DFT results

When Ba2Ga6O11 (Pnnm) is calculated with hybrid DFT (HSE06), the formation energy from the elements is -2.2 eV per atom.

We ran the study of adsorption in the RPA (on RPBE's orbitals and structures) on the (111) surface of AuCu3-type Pd₃La and found that its RPA site-preference energy of CO (top minus best other site) is 0.13 eV.

We ran DFT (r2SCAN) on Pt₆Co₇ (#166) and found that its elongation of the equilibrium crystal habit is 1.02, its equilibrium crystal shape (ECS) flatness is 1, its surface area fraction of the dominant form on the equilibrium crystal shape is 21 %, its weighted surface energy of the Wulff shape is 2.02 J/m2, its E_f of a 5 nm nanoparticle is 0.106 eV per atom and its sphericity Ψ of the equilibrium particle shape is 0.98.

When V₈InGd₇F₄₈ (#225) is calculated with r2SCAN+U, the ρ_calc is 3.71 g/cm^3 and the ΔE vs. competing phases is 67 meV atom⁻¹.

When Ga₉Co₃Y₂ (#63) is calculated with DFT (r2SCAN), the elongation of the equilibrium crystal habit is 1.06, the equilibrium crystal shape (ECS) flatness is 1.01, the surface area fraction of the dominant form on the equilibrium crystal shape is 19 %, the weighted surface energy of the Wulff shape is 1.418 J/m2, the E_f of a 5 nm nanoparticle is -0.286 eV per atom and the sphericity Ψ of the equilibrium particle shape is 0.96.

When Ca₃ZnNi₄S₈O₃₂ (#12) is calculated with r2SCAN+U, the magnetization M is 0.0 Bohr magnetons per atom.

When CdIn4P4S (R3m) is calculated with DFT (r2SCAN), the formation energy from the elements is -0.5 eV per atom.

When CoPS (P213) is calculated with r2SCAN+rVV10, the cell volume per atom is 13 Å³ per atom.

We ran DFT (r2SCAN) on a neutral Cu vacancy in AgCu₇ (#123) and found that its vacancy-induced change in total magnetic moment is 0.00 Bohr magnetons.

We ran DFT (r2SCAN) on the (111) surface of Pt₆MnSc (#123) and found that its work function Φ is 4.6 eV.

We ran DFT (r2SCAN) on ZnRuTm (#74) (remark: 4f moments left out) and found that its magnetization M is 0.2 Bohr magnetons per atom.

When Sn₃AuSe₂ (#139) is calculated with r2SCAN+rVV10, the computed bandgap is 0.0 eV.